First-principles data

Compound & Case & Method & Remark & ε(+2/+1) − E$_{VBM}$ (orthorhombic HfO$_2$) [eV] & ε(+1/0) − E$_{VBM}$ (orthorhombic HfO$_2$) [eV] & ε(0/-1) − E$_{VBM}$ (orthorhombic HfO$_2$) [eV] \\
\hline
O-vacancy defect near the HfO$_2$(100) (orthorhombic)/SiO$_2$ (amorphous) interface & 0.6 Å from interface 1 in a-SiO$_2$, coordinated by 1 Hf and 1 Si & HISS & one site in one model; a metastable level in HSE06; the same calculation in HSE06 missed its lab check & 4.78 & 3.52 & 6.36 \\